Calculated properties

Ge8S4TeSe3 (space group Cm) by DFT-HSE06 (remark: doubtful: it includes the strain energy of another functional's geometry) -> excess enthalpy over a mechanical mixture of Pmn21 Ge₂SSe and Pmn21 Ge₂STe 3.529 meV per atom
monoclinic ordered GeS₀.₅Te₀.₂₅Se₀.₂₅ (space group #7) by DFT (LDA) (remark: doubtful: it includes the strain energy of another functional's geometry) -> excess enthalpy over a mechanical mixture of Pmn21 Ge₂SSe and Pmn21 Ge₂STe 10.03 meV per atom